| crystal | space group | theory | result |
|---|---|---|---|
| NiBi2 | Pnma | r²SCAN+rVV10 | electrons per atom (filled shells, Ni 3d) 8.9; band centre from the Fermi level (filled shells, Ni 3d) -1.96 eV; electrons per atom (filled shells, Bi 6s) 1.9; band centre from the Fermi level (filled shells, Bi 6s) -10.99 eV; electrons per atom (filled shells, Bi 6p) 3.2; band centre from the Fermi level (filled shells, Bi 6p) -3.24 eV |
| SrEuH2I2 | P4mm | r²SCAN+rVV10 | band centre from the valence band top (filled shells, I 5p) -4.15 eV |
| Pd2ScF8 | C2/m | r²SCAN | bulk modulus 49 GPa |
| Sc5Pt | C2/m | r²SCAN | states at the Fermi level 0.80 per eV per atom |